First-principles data

Task: estimate the LC-ωPBE-D3(BJ)/SMD//B3LYP-D4 result for NH3-promoted aqueous Ge-Ge hydrolysis in germanium modeled as the GeH2(GeH3)-GeH3 cluster (direct mechanism with no adduct intermediate, 3 additional explicit waters, etchant concentration 1 mol/L) (remark: this method missed its lab check; the change with temperature is unreliable; ωB97M-V's barriers for Ge and SiGe are far above those from measured etch rates).
Answer: log10 of the per-bond transition state theory rate in s⁻¹ at 80 °C in 1 M etchant -10.2

Task: estimate the ωB97M-V/C-PCM//B3LYP-D4 result for the aqueous oxidation of the Ge-H bond of Ge(SiH3)2(OH)-H (a cluster model of SiGe) by peracetic acid (3 further explicit waters, etchant at 1 mol/L, one-step oxidation) (remark: this method missed its lab check; the change with temperature is unreliable; B3LYP-D4 and ωB97M-V disagree, so the saddle may be misplaced; probably too high, as this functional overestimates saddles with a long O-O bond; ωB97M-V's barriers for Ge and SiGe are far above those from measured etch rates).
Answer: log10 of the per-bond transition state theory rate in s⁻¹ at 80 °C in 1 M etchant -8.1

Q: What does r2SCAN-D4/SMD//B3LYP-D4 give for Ge–O bond cleavage in Ge(OH)3-OSi(OH)3 (a cluster model of SiGe oxide) by HF and H3O⁺ in aqueous solution (3 additional explicit water molecules, 1 M preassociated etchant, associative pathway) (remark: this method missed its lab check; the change with temperature is unreliable)?
A: The log10 of the reaction rate per bond in 1/s from the Eyring equation at 80 °C with the preassociated etchant complex at 1 M is 7.4.

Task: estimate the ωB97M-V/C-PCM//B3LYP-D4 result for the aqueous oxidation of the Ge-Si bond of Ge(SiH3)(OH)2-SiH3 (a cluster model of SiGe) by H2O2 with H3O⁺ (3 further explicit waters, etchant at 1 mol/L, its parts already together, multistep oxidation) (remark: this method missed its lab check; the change with temperature is unreliable; ωB97M-V's barriers for Ge and SiGe are far above those from measured etch rates).
Answer: log10 of the reaction rate per bond in 1/s from the Eyring equation at 80 °C with the preassociated etchant complex at 1 M -0.2

Q: What does r2SCAN-D4/SMD//B3LYP-D4 give for the aqueous cleavage of the In-O bond of In(OH)F(H2O)-OIn(OH)2(H2O) (a cluster model of In2O3) by H2O2 (keeping its O-O bond) (3 further explicit waters, etchant at 1 mol/L, a path on which the metal first binds the new group) (remark: this method missed its lab check; the change with temperature is unreliable; the metal has fewer neighbors than in many solids, so may react far more easily than its film; the metal may hold too few waters; ωB97M-V's barriers on metals are below measured ones; forms with a further bridge, which can be much lower, were left out)?
A: The log10 of the per-bond transition state theory rate in s⁻¹ at 80 °C in 1 M etchant is 6.0.

Task: estimate the ωB97M-V/C-PCM//B3LYP-D4 result for the cleavage of the silicon–chlorine bond by aqueous F⁻ on a halogen-etched silicon surface modeled as a Si(SiH3)3–Cl cluster (explicit solvation by 6 further H2O, 1 mol dm⁻³ etchant, by an associative mechanism) (remark: this method missed its lab check; the change with temperature is unreliable; rough, as its top isn't a saddle).
Answer: log10 of the per-bond transition state theory rate in s⁻¹ at 80 °C in 1 M etchant 7.0

Task: estimate the LC-ωPBE-D3(BJ)/SMD//B3LYP-D4 result for the Si–N scission of a water-solvated silicon nitride cluster (SiH(OH)2-NHSiH3) by HF in combination with the H3O⁺ cation (3 additional explicit water molecules, 1 M preassociated etchant, associative pathway) (remark: this method missed its lab check; the change with temperature is unreliable; ωB97M-V's Si-N barriers are far below those from measured etch rates).
Answer: log10 of the reaction rate per bond in 1/s from the Eyring equation at 80 °C with the preassociated etchant complex at 1 M 6.9

Q: What does LC-ωPBE-D3(BJ)/SMD//B3LYP-D4 give for water-induced Si–H bond rupture in Si(SiH3)(SnH3)(OH)–H, a cluster model for SiGeSn, in aqueous solution (microsolvated by 3 additional waters, in pure water, direct adduct-free channel) (remark: this method missed its lab check; the change with temperature is unreliable)?
A: The base-10 logarithm of the per-bond Eyring rate (s⁻¹) in neat water at 80 °C is -5.3 and the base-10 logarithm of the per-bond Eyring rate (s⁻¹) in neat water at 160 °C is -3.6.

Q: What does r2SCAN-D4/SMD//B3LYP-D4 give for the aqueous-phase peroxyacetic acid oxidation of the Ge-H bond in a GeH(SiH3)2-H cluster representing SiGe (extra explicit H2O: 3, etchant: 1 mol/L, mechanism: one-step oxidation) (remark: this method missed its lab check; the change with temperature is unreliable; B3LYP-D4 and ωB97M-V disagree, so the saddle may be misplaced; ωB97M-V's barriers for Ge and SiGe are far above those from measured etch rates)?
A: The log10 of the per-bond transition state theory rate in s⁻¹ at 80 °C in 1 M etchant is 1.3.

Task: estimate the ωB97M-V/C-PCM//B3LYP-D4 result for the reaction in water of the H2PO4⁻ anion with the silicon nitride model compound Si(OH)3-N(SiH3)2 to break the Si–N bond (explicit solvation by 3 further H2O, 1 mol dm⁻³ etchant, by an associative mechanism) (remark: this method missed its lab check; the change with temperature is unreliable; ωB97M-V's Si-N barriers are far below those from measured etch rates).
Answer: log10 of the per-bond transition state theory rate in s⁻¹ at 80 °C in 1 M etchant 1.7 and log10 of the per-bond transition state theory rate in s⁻¹ at 160 °C in 1 M etchant 1.8

Q: What does ωB97M-V/C-PCM//B3LYP-D4 give for In–P oxidation by Br2(aq) in InP modeled as the InCl2(H2O)-PH2 cluster (extra explicit H2O: 3, etchant: 1 mol/L, reaction type: multistep oxidation) (remark: this method missed its lab check; the change with temperature is unreliable; rough, as its top isn't a saddle; the metal has fewer neighbors than in many solids, so may react far more easily than its film; the metal may hold too few waters; ωB97M-V's barriers on metals are below measured ones)?
A: The log10 of the per-bond transition state theory rate in s⁻¹ at 80 °C in 1 M etchant is 8.9.

Q: What does DLPNO-CCSD(T)/CBS//B3LYP-D4 plus ωB97M-V/SMD solvation give for the aqueous cleavage of the Si-H bond of SiH3-H by HF2⁻ (3 further explicit waters, etchant at 1 mol/L, associative path) (remark: this method missed its lab check; the change with temperature is unreliable)?
A: The log10 of the per-bond transition state theory rate in s⁻¹ at 80 °C in 1 M etchant is 0.5.

Q: What does ωB97M-V/C-PCM//B3LYP-D4 give for the aqueous cleavage of the Si-Ge bond of SiF3-GeH3 (a cluster model of SiGe) by HF2⁻ (3 further explicit waters, etchant at 1 mol/L, associative path) (remark: this method missed its lab check; the change with temperature is unreliable; ωB97M-V's barriers for Ge and SiGe are far above those from measured etch rates)?
A: The log10 of the per-bond transition state theory rate in s⁻¹ at 80 °C in 1 M etchant is 5.9.

Task: estimate the LC-ωPBE-D3(BJ)/SMD//B3LYP-D4 result for the aqueous cleavage of the Si-H bond of SiH2(GeH3)-H (a cluster model of SiGe) by OH⁻ (3 further explicit waters, etchant at 1 mol/L, associative path) (remark: this method missed its lab check; the change with temperature is unreliable).
Answer: log10 of the per-bond transition state theory rate in s⁻¹ at 80 °C in 1 M etchant 0.3

Q: What does r2SCAN-D4/SMD//B3LYP-D4 give for the aqueous cleavage of the Si-H bond of Si(OSiH3)3-H (a cluster model of silicon's native oxide) by F⁻ (explicit solvation by 3 further H2O, 1 mol dm⁻³ etchant, by an associative mechanism) (remark: this method missed its lab check; the change with temperature is unreliable)?
A: The log10 of the per-bond transition state theory rate in s⁻¹ at 80 °C in 1 M etchant is 1.7.

Q: What does r2SCAN-D4/SMD//B3LYP-D4 give for acidic hydrolysis of [PH(O)2-F]⁻ at the P-F bond by H3O⁺(aq) (explicit solvation by 3 further H2O, 1 mol dm⁻³ etchant, by an associative mechanism) (remark: this method missed its lab check; the change with temperature is unreliable; probably too high, as the hydronium must stay beside the bond)?
A: The log10 of the per-bond transition state theory rate in s⁻¹ at 80 °C in 1 M etchant is -0.7 and the log10 of the per-bond transition state theory rate in s⁻¹ at 160 °C in 1 M etchant is 0.1.